First-principles data

Crystal  Space group  Theory  Remark  Result
TiNb2C  P63/mmc  DFT (PBEsol)  without LO-TO splitting  highest phonon wavenumber at q = 0 (without LO–TO splitting) 630 1/cm
NaInSe2  R-3m  HSE06@PBE  -  computed band gap Eg 1.78 eV